Compound  Space group  Case  Method  Remark  Sn 3d core-level shift relative to the perfect crystal [eV]
rutile SnO2  P42/mnm  C on O's site, charge +2, atom: Sn with 3 O at 2.02 to 2.32 Å and 1 C at 2.10 Å, 1.2 Å from the defect  PBEsol ΔSCF on r2SCAN geometries  such values missed their lab check, which had only other elements  0.21